First-principles data

Compound; Space group; Case; Method; Remark; Result
GaCoFeV; #216; +1.6% biaxial strain in the (001) plane, other dimensions held; PBEsol+SOC; -; "electronic density of states near the Fermi level (within about 0.2 eV) 0.811 states/eV per atom; max. atomic spin moment ms 0.574 μ_B; max. abs. orbital moment on a single atom 0.011 μ_B"
YRuGa; P-62m; on the lattice of ScRuGa; HISS; -; electronic density of states near the Fermi level (within about 0.2 eV) 0.396 states/eV per atom
CuTi4Sc; #123; -; PBEsol; -; "electronic density of states near the Fermi level (within about 0.2 eV) 1.001 states/eV per atom; polycrystalline shear modulus in the Voigt-Reuss-Hill approximation 44.66 GPa; VRH-averaged elastic modulus E 116.7 GPa; C11 174.3 GPa; C12 42.87 GPa; C13 82.87 GPa"
PdHf2Mg2; #139; -; OFR2; -; electronic density of states near the Fermi level (within about 0.2 eV) 0.962 states/eV per atom
Pb2Cd2AsP2Sb; #5; -; revTPSS; -; electronic density of states near the Fermi level (within about 0.2 eV) 0.053 states/eV per atom
InTi3; #59; -; r²SCAN+rVV10; -; electronic density of states near the Fermi level (within about 0.2 eV) 0.813 states/eV per atom
LaCo2SnSi; I4mm; -; r²SCAN+rVV10; -; electronic density of states near the Fermi level (within about 0.2 eV) 0.600 states/eV per atom
Ti2ZnSn; P4/mmm; on the lattice of Ti2ZnAl; HSE06; -; "electronic density of states near the Fermi level (within about 0.2 eV) 0.560 states/eV per atom; average Fermi velocity 4.168 10⁵ m/s"
GaHg2Y3; #123; -; rev-vdW-DF2; -; electronic density of states near the Fermi level (within about 0.2 eV) 0.938 states/eV per atom
Al7Ag; #12; -; WC; -; electronic density of states near the Fermi level (within about 0.2 eV) 0.377 states/eV per atom
WTi2Mg; #123; -; r2SCAN; -; "electronic density of states near the Fermi level (within about 0.2 eV) 0.931 states/eV per atom; average Fermi velocity 2.682 10⁵ m/s"
AlIr2MnY; #119; -; r²SCAN+SOC; not the ground state; "electronic density of states near the Fermi level (within about 0.2 eV) 0.517 states/eV per atom; max. atomic spin moment ms 3.640 μ_B; max. abs. orbital moment on a single atom 0.049 μ_B"
AlSc3C; #194; -; HSE06; -; electronic density of states near the Fermi level (within about 0.2 eV) 0.131 states/eV per atom
SbSO; #139; +2% uniaxial strain along [110]; r2SCAN; -; "electronic density of states near the Fermi level (within about 0.2 eV) 0.078 states/eV per atom; energy difference ΔE with respect to the unstrained lattice 4.119 meV atom⁻¹; σ (uniaxial, tension positive) 3.723 GPa"
Ge2RuNbO6; #146; -; rVV10; -; "electronic density of states near the Fermi level (within about 0.2 eV) 0.446 states/eV per atom; spin polarization near the Fermi level -65.72 %; max. atomic spin moment ms 0.587 μ_B"
HfSb2; #129; +4.5% shear strain between [110] and [001]; rMS-RPBEl; -; "electronic density of states near the Fermi level (within about 0.2 eV) 0.343 states/eV per atom; energy difference ΔE with respect to the unstrained lattice 4.016 meV atom⁻¹; tangential stress 1.275 GPa"